First-principles data

Cu (Fm-3m), substitutional Mn-Ru pair (both on Cu sites), supercell of 108 sites, pair 4.39 Å apart on sites 4.37 Å apart with 2 host neighbours in common, moments aligned parallel; r2SCAN meta-GGA; minimum Ru-Cu distance 2.55 angstrom; offset Δr(Ru) from the lattice site 0.01 angstrom